Formula & Symmetry & Functional & Mean separation ⟨d⟩ between yttrium and its 7 closest neighbors [angstrom] & Mean separation ⟨d⟩ between lutetium and its 7 closest neighbors [angstrom] \\
\hline
Y$_3$LuCo$_4$ & Cm & r²SCAN & 2.941 & 2.917 \\